Al(CH3CH(CH2)CH3)Cl* and Cl* formation from Al(CH3CH(CH2)CH3)Cl2* on the IrAl(110) surface terminated by aluminum and iridium by optB88-vdW//rev-vdW-DF2 (remark: the same calculation in rev-vdW-DF2 missed its lab check; the saddle has no imaginary mode on a rigid slab) -> E_a from the adsorbed reactant 0.38 eV, E_TS relative to the gas-phase reactant -1.83 eV
OH-covered a-SiO2 with 4.1 OH nm⁻², reaction O-H* + O-HfCl3* → (O)2HfCl2* + HCl (later ligand exchange; following O-H* + HfCl4 → O-HfCl3* + HCl; the grafted Hf is bonded to one O and one OH of the surface), 1.45 nm² cell by HSE06-D3(BJ)//r²SCAN+rVV10 (remark: not checked against measurements; one patch of a glass that a learned potential made) -> overall reaction energy, products separated 0.78 eV, pre-desorption reaction energy (to adsorbed products) 0.44 eV, desorption energy of the gaseous product 0.35 eV
reaction Rh(EtCp)(cod)(g) + 39/2 HCHO(g) → Rh(s) + 39/2 CO(g) + 15 CH4(g), cod: 1,5-cyclooctadiene by RPBE//rev-vdW-DF2 (remark: this method missed its lab check, putting depositions too far uphill) -> electronic energy of reaction -10.54 eV, reaction free energy at 200 °C with each gas at 1 bar -20.74 eV, reaction free energy at 300 °C with each gas at 1 bar -22.75 eV, reaction free energy at 400 °C with each gas at 1 bar -24.72 eV
one NO molecule on free-standing monolayer h-BN with a triangular nine-atom hole (six B and three N) whose 9 rim atoms each carry one H, in its physisorption well on the way out by r²SCAN+rVV10 -> center-of-mass height h_COM measured from the sheet midplane 1.46 Å, lateral COM distance from the defect centre 1.48 Å, angle between the line from the molecule's N to its O and the normal that points away from the sheet 45 degrees, Bader charge q of the molecule -0.05 e, shortest distance from the molecule's N to the sheet's N 2.79 Å, distance between the closest pair of molecule N and sheet H atoms 2.54 Å
SiBr4 on the bare tungsten (110) surface, coverage 0.88 per nm², reacted: split into SiBr (on W) and 3 × Br (on W), 3 Br-Si bonds opened by r²SCAN+rVV10 (remark: this method missed its lab check) -> energy change on reactive adsorption of the gas-phase molecule (negative if exothermic) -6.79 eV
atomic Cl adsorbed on TiN(111), with a full layer of O in the places of the next N, coverage 1.08 per nm² by r²SCAN+rVV10 (remark: not checked against measurements; an idealized termination; a bond of the surface opens) -> E_ad (negative values indicate attraction to the surface) -3.53 eV, ΔE_ads relative to ½ Cl2(g) -2.22 eV
pair of neutral Be and Os atoms in vacuum, lowest electronic state found, relative to the separate atoms by scalar-relativistic CCSD(T) (remark: not checked against measurements; lacks spin-orbit coupling, which matters here) -> V(r = 1.3 Å) 8.143 eV, V(r = 1.4 Å) 4.195 eV, V(r = 1.5 Å) 1.691 eV, V(r = 1.6 Å) 0.154 eV
am-Al2O3 with a surface OH concentration of 7.2 per nm², surface O atom (bonded to H and 2 Al; donating an H bond to O; 2.6 Å below the adsorbate-free surface's top heavy atom) beside intact adsorbed SiMeCl3, coverage 0.90 per nm² by PBEsol ΔSCF on r²SCAN+rVV10 geometries (remark: its lab check passed, but had no case like this; one small patch, and a learned potential made the glass; the surface is metastable, as it has a lower form; at best metastable, as a reacted form is lower; a bond of the surface opens) -> E_B(O 1s) (adsorbate-free surface E_vac = 0, calibrated to one experimental line) 537.70 eV, O 1s CLS relative to the substrate component 1.66 eV
HfF4(100) surface with one added formula unit of HfF4, reaction Hf* + 4 F* + 2 SiBr4(g) → HfF2Br2(g) + 2 SiFBr3(g) at the added Hf atom (originally bonded to 6 F), 1.52 nm² cell by ωB97M-V//r²SCAN+rVV10 (remark: r2SCAN+rVV10 missed its lab check on which materials etch) -> overall energy of reaction per atom etched 1.46 eV
gas-phase dissociation GaMe2(OAc) → GaMe(OAc) + CH3 by ωB97M-V//ωB97X-D3(BJ) (remark: not checked against measurements) -> bond dissociation energy (BDE) at 0 K 3.34 eV
pair of neutral Cl and Rh atoms in vacuum, lowest electronic state found, spin-unrestricted by scalar-relativistic r²SCAN -> difference between the numbers of majority- and minority-spin electrons at 1.2 Å 2, difference between the numbers of majority- and minority-spin electrons at 1.3 Å 2, difference between the numbers of majority- and minority-spin electrons at 1.4 Å 2, difference between the numbers of majority- and minority-spin electrons at 1.5 Å 2, difference between the numbers of majority- and minority-spin electrons at 1.6 Å 2, difference between the numbers of majority- and minority-spin electrons at 1.8 Å 2
gaseous HfF2(NMe2)2, name: bis(dimethylamido)difluorohafnium by PBE0-D3(BJ)//ωB97X-D3(BJ) (remark: not checked against measurements; the ion is at best metastable) -> first VDE of the corresponding monoanion 1.23 eV
SiCl3OH–MoSi2(110) adsorption system (tetragonal substrate, molybdenum/silicon surface termination) by RPBE//rev-vdW-DF2 (remark: the same calculation in rev-vdW-DF2 missed its lab check) -> adsorption energy, with more negative values meaning stronger binding -0.30 eV, E_f (vs. H2O(g), SiH4(g), HCl(g), H2(g)) -3.13 eV
gaseous ZnH(SH), name: hydrido(sulfanyl)zinc by ωB97M-V//ωB97X-D3(BJ) -> S 3p character of the vertically ionized orbital 97 %, RMS radius of the vertically ionized orbital 1.3 Å
otherwise unpassivated Si(001)-(2×1) with Ge in the topmost layer, reaction PH2* → PH* + H* (decomposition of an adsorbed fragment; the group's H moves to a surface Ge atom that is two bonds from its site, and its P atom bonds to a surface Ge atom that is two bonds from its site) at the two atoms of one dimer (Ge-PH2 and Ge-H), 2.36 nm² cell by r²SCAN+rVV10 (remark: this method missed its lab check on barriers; a spin crossing wasn't calculated; a state with two lone dangling bonds may have a lower, spin-polarized form) -> energy barrier 1.16 eV, energy barrier of the reverse step 0.81 eV
pristine Si(001)(2×1), band of the Si-O stretch of OH bonded to Si (mixed with the bend of OH bonded to Si; the lower in wavenumber of 2 such; one mode per cell) at the reacting site after the step H2O(g) → OH* + H* (at the two atoms of one dimer (bare Si and bare Si)), 2.4 nm² cell by rev-vdW-DF2 (remark: the product may have lower forms) -> harm. freq. 773 cm-1
gas-phase reaction Zn(OtBu)2 + H2S → Zn(OtBu)(SH) + tBuOH by transition-state theory on r²SCAN-D4//PBE0-D3(BJ) (remark: not checked against measurements; the reactants first form a complex; the barrier from the reactants' complex may be much higher) -> log10 of the pseudo-first-order rate coefficient (s⁻¹) at 200 °C under 100 Pa of the co-reactant 4.7, log10 of the pseudo-first-order rate coefficient (s⁻¹) at 300 °C under 100 Pa of the co-reactant 4.3, log10 of the pseudo-first-order rate coefficient (s⁻¹) at 400 °C under 100 Pa of the co-reactant 3.9
CF4 adsorbed on amorphous InGaZnO4 with 6.9 OH per nm², coverage 0.86 per nm², intact by RPBE-D3//r²SCAN+rVV10 (remark: not checked against measurements; one small patch, and a learned potential made the glass; the surface is metastable, as it has a lower form) -> E_ad (negative values indicate attraction to the surface) -0.18 eV
surface step CHCHCHCHC(C)O* + O* → CCHCHCHC(C)O* + OH* on the (211) face of iridium by rev-vdW-DF2 (remark: this method missed its lab check; a much lower path may exist) -> E_a relative to separately adsorbed reactants 1.98 eV
missing O atom with 2 H atoms added, near the boundary of amorphous Al2O3 on amorphous InGaZnO4, 1.4 Å into the amorphous Al2O3 from interface 2 by TASK (remark: one site in one model; shallow levels aren't counted; the passivant doesn't stay bonded at the defect; includes a wider rearrangement of the stack) -> equilibrium charge state for E_F = E_VBM of a-InGaZnO4 4 e, q(E_F = E_CBM), a-InGaZnO4 2 e
the gas-phase reaction Al(C2H5)Br2 → AlHBr2 + C2H4 by ωB97M(2)//PBE0-D3(BJ) (remark: the same calculation in ωB97M-V missed its lab check) -> 298 K enthalpy of reaction 130.9 kJ/mol
amorphous In-Ga mixed oxide with a molar In-to-Ga ratio of 1:2, In atom (neighbours O at 2.04, 2.13, 2.13, 2.15 and 2.16 Å; nearest metal Ga at 3.01 Å; 4.63 Å from the defect) at an O vacancy (charge +1; the missing O was bonded to 3 Ga; nearest metals Ga at 1.8 Å, Ga at 2.0 Å, Ga at 2.2 Å, In at 3.3 Å and Ga at 3.4 Å) by LAK on r²SCAN geometries (remark: not checked against measurements; a learned potential made the glass; the isotropic part lacks core polarization; this form is never the stable one in HSE06) -> isotropic hyperfine parameter a for In-115 65.5 MHz, A_min(¹¹⁵In) (hyperfine principal value of smallest magnitude) 63.0 MHz, ¹¹⁵In HFCC (intermediate-magnitude principal component) 63.2 MHz, principal ¹¹⁵In hyperfine coupling constant of greatest magnitude 70.4 MHz
gas-phase dissociative electron attachment e⁻ + Ru(allyl)I(CO)2 → Ru(allyl)(CO)2 + I⁻ by PBE0-D3(BJ)//ωB97X-D3(BJ) (remark: not checked against measurements) -> minimum energy thermochemically required for the reaction at 0 K -0.80 eV
gas-phase ion-pair formation e⁻ + TeH(SMe) → Te(SMe)⁺ + H⁻ + e⁻ by r²SCAN-D4//ωB97X-D3(BJ) (remark: not checked against measurements; a ground state's spin is unsure) -> minimum energy thermochemically required for the reaction at 0 K 9.87 eV
S at the Ru(0001)/β-Si3N4(0001) coincidence interface, one solute atom per 1.58 nm², matched at 25:3 surface cells, rotated by 30°, Si3N4 strained by 2.6% and 2.6% by DFT-r2SCAN (remark: this method missed its lab check; an idealized interface, with no sites tried inside the Si3N4; includes a transfer of charge that parted faces wouldn't have) -> Rice-Wang change in work of separation per solute atom, solute on the Si3N4 fracture surface (negative if embrittling) 0.33 eV, change in work of separation per unit area, solute on the Si3N4 fracture surface 0.03 J/m2
LaGaBi2 (space group P6/mmm, #191), r2SCAN structure by r²SCAN+SOC (remark: without dispersion, so weakly bound layers or chains may lie too far apart) -> a-axis ρ₀λ figure of merit in the constant-mean-free-path approximation 77.8 ×10⁻¹⁶ Ω m², ρ₀λ product along c (constant mean free path approximation) 27.1 ×10⁻¹⁶ Ω m², resistivity-mean free path product ρλ in the constant-λ approximation (from the orientationally averaged conductivity) 47.9 ×10⁻¹⁶ Ω m²
Si-terminated HfSi(210) slab with SiHCl adsorbed (bulk axes b < c < a) by optB88-vdW//rev-vdW-DF2 (remark: the same calculation in rev-vdW-DF2 missed its lab check) -> ΔE_f (vs. SiH4(g), HCl(g), H2(g)) -1.79 eV
gaseous MoOCl(OH), name: chloro(hydroxo)oxomolybdenum by binary-encounter-Bethe (BEB) theory on Hartree-Fock orbitals with an ωB97M-V threshold (remark: not checked against measurements; Hartree-Fock's electronic state may differ from DFT's) -> total electron impact ionisation cross-section at 70 eV 9.90 Å², total electron impact ionisation cross-section at 100 eV 9.93 Å², total electron impact ionisation cross-section at 200 eV 8.27 Å², total electron impact ionisation cross-section at 500 eV 5.05 Å², total electron impact ionisation cross-section at 1000 eV 3.11 Å²
GeCl4 on p(2×2)-O/Ru(0001), 0.25 ML O in hcp hollows, coverage 0.99 per nm², intact by r²SCAN+rVV10 (remark: at best metastable, as a reacted form is lower in r2SCAN+rVV10) -> shortest bond from adsorbate Cl to surface Ru 2.52 Å, largest adsorption-induced change in Ge-Cl bond length 0.085 Å
amorphous In-Ga-Zn oxide (In:Ga:Zn = 2:1:2), O atom (neighbours Zn at 2.00 Å (which has 4 O), Zn at 2.03 Å (4 O), In at 2.08 Å (4 O), In at 2.20 Å (5 O); 2.93 Å from the defect) at an O vacancy (charge 0; the missing O was bonded to 2 In and 2 Zn; nearest metals Zn at 1.8 Å, In at 1.9 Å, Zn at 2.2 Å, In at 2.5 Å and In at 2.9 Å), 1 eV broadening, energy scale calibrated to ZnO's measured peak by r²SCAN with half a core hole (remark: such values missed their lab check; a learned potential made the glass; it may ionize in a larger cell) -> E_onset (O K-edge, σ = 0.25 Mb) 531.75 eV, centroid energy of the O K-edge absorption spectrum between 528 and 548 eV 538.68 eV, O K-edge XANES peak energy (peak 1 of 4) 533.3 eV, E_peak (O K-edge XAS, 2nd of 4 peaks) 536.9 eV, energy of the 3rd of 4 absorption maxima at the oxygen K edge 542.8 eV, O K-edge NEXAFS peak position (4th of 4) 547.1 eV
Ge (space group Fd-3m, #227), in shear on (111) along [-1-12], other stresses relaxed by DFT-r2SCAN (remark: past the first instability in r2SCAN) -> relative volume change at 24.5% shear strain 0.6 %, relative volume change at 26.2% shear strain 0.6 %, relative volume change at 28% shear strain 0.6 %
gas-phase oxidative addition of SiH4 to MoCl4 to form MoH(SiH3)Cl4 by ωB97M-V//ωB97X-D3(BJ) (remark: this method missed its lab check on transition metals' reaction enthalpies; a species has a lower, rearranged form) -> H(products) − H(reactants) at 298 K 133.4 kJ/mol, Gibbs free energy of the products relative to the reactants at 100 °C and 1 bar 185.4 kJ/mol, Gibbs free energy of the products relative to the reactants at 200 °C and 1 bar 199.1 kJ/mol, Gibbs free energy of the products relative to the reactants at 300 °C and 1 bar 212.6 kJ/mol, Gibbs free energy of the products relative to the reactants at 400 °C and 1 bar 225.9 kJ/mol